Simulation summary

At the vdW-DF-C09 level, the (110) surface of Mg2TaN3 in C2/c (5.0 Å film) shows a calculated band gap E$_{g}$ of 1.95 eV.

At the DFT-PBEsol level, the (010) surface of VMoAs4 in Cm (4.9 Å film) shows a calculated band gap E$_{g}$ of 0.00 eV.

At the DFT-HSE06 level, MnAu5Cu6 in Immm shows a calculated band gap E$_{g}$ of 0.00 eV.

According to DFT-PBEsol, NbCoC$_{2}$ in P4/mmm has a calculated band gap E$_{g}$ of 0.00 eV.

At the DFT-HSE06 level, BaMgAuZn (11$\bar{2}$0) in R3m (film thickness 9.4 Å) shows a calculated band gap E$_{g}$ of 0.00 eV.

At the MS1 level, ordered Cd$_{0.6}$Hg$_{0.4}$S$_{0.4}$Te$_{0.6}$ (010) in Cm (film thickness 8.8 Å) shows a calculated band gap E$_{g}$ of 1.36 eV.

According to DFT-HSE06, Mg$_{2}$AuAg (110) in Fm$\bar{3}$m (film thickness 18.5 Å) has a calculated band gap E$_{g}$ of 0.00 eV.

As measured, Li3Sb (α, Na3As type, P63/mmc) has a band gap of 1.0 eV (thermal gap, approximate). According to evGW@r²SCAN, Li$_{3}$Sb in Immm has a calculated band gap E$_{g}$ of 1.48 eV.